DFT results

unsupported (-111) nanosheet comprising 6 cationic layers of m-ZrO2 (P21/c), bare, doped with 1 Be for Zr and 1 O vacancy per 44 Å² cell, dopants in the outermost cation layer
functional: r²SCAN+rVV10
remark: this method missed its lab check
segregation energy of Be from the film's middle, negative if favorable: -2.121 eV per Be